Calculated properties

With rev-vdW-DF2, we obtain for a (10-10) film of InBiO2 (about 9 Å thick (on the ordered crystal's own axes), with Sb for the outermost Bi) a work function of 4.5 eV.

Calculations on a neutral vacancy on the lead sublattice (6-fold site) in rhombohedral Pb2AsI (R3m, no. 160) (28-atom cell, from the pure elements) with r2SCAN yield a formation energy of 1.4 eV.

With r2SCAN, we obtain for the (110) surface of Sc3Rh2Ag (P4/mmm) (9.0 Å film) a mean distance to the nearest neighbour of 2.719 Å, a distance between the film's outermost nuclei of 6.918 Å and a shortest distance between two atoms of 2.587 Å.

Calculations on substitutional molybdenum on the rhodium site (12-fold site) in hexagonal Rh2Al5 (P63/mmc, no. 194) (1 in 8) with PBEsol yield a density of states within about 0.4 eV of the Fermi level of 0.323 states/eV per atom.

Calculations on the (101) face of tetragonal MgTi (P4/nmm, no. 129) (10.9 Å film) with r2SCAN yield a mean distance to the nearest neighbour of 2.794 Å, a distance between the film's outermost nuclei of 9.663 Å and a shortest distance between two atoms of 2.656 Å.

With WC, we obtain for tetragonal Ba2La4Sb3O2 (I4/mmm, no. 139) a density of states within about 0.4 eV of the Fermi level of 0.378 states/eV per atom.

With SCAN, we obtain for a neutral vacancy on the tin sublattice in tetragonal TaNbSn4 (I4/mcm, no. 140) (24-atom cell) a density of states within about 0.4 eV of the Fermi level of 0.552 states/eV per atom.

With r²SCAN+SOC, we obtain for a neutral vacancy on the molybdenum sublattice (14-fold site) in tetragonal Mo3Si4 (I4/mmm, no. 139) (35-atom cell, Si-rich) (remark: doubtful: it includes the strain energy of another functional's geometry) a formation energy of 2.4 eV.